Computed values

crystal; symmetry; system; theory; remark; adsorption energy of H less that of N by RPBE [eV]
Hf3ZrN2; Pm; slab: large; RPBE; +1.66 eV and +0.99 eV on other faces; 2.151
tetragonal Nb4CoGe; P4/mcc, #124; -; RPBE; +1.41 eV and +1.16 eV on other faces; 1.54